With DFT-r2SCAN, we obtain for Ge on Si's site next to interstitial O in α-quartz SiO2 (space group P3221) (charge 0, atom: O with 1 O at 1.48 Å and 1 Si at 1.66 Å, part of the defect) a ground-state Bader charge of O of -0.81 e and a Bader charge difference Δq of O (defective minus pristine crystal) of 0.82 e.
Calculations on a surface O atom (bonded to H and Hf, and to Si of the adsorbate; 0.1 Å above the adsorbate-free surface's top heavy atom) beside reacted SiCl2 (split into ClSi (on Hf and O) and Cl (on Hf)) on hydroxylated (-111) surface of monoclinic HfO2 with 2.3 terminal and 2.3 bridging OH groups per nm² (surface coverage 0.76 nm⁻²) with r2SCAN on r2SCAN+rVV10 geometries (remark: other products may be lower) yield a ground-state Bader charge of O of -1.43 e and a Bader charge on O in the core-hole state, including the charge of the hole of -0.92 e.